Calculated properties

DD-RSH-CAM predicts that Au on B's site in BN [F-43m] has an Au–N nearest-neighbour bond length for charge -1 of 1.94 Å, an Au off-site displacement, q = -1 of 0.03 Å, an Au–N nearest-neighbour bond length for charge -2 of 1.96 Å and an Au off-site displacement, q = -2 of 0.01 Å.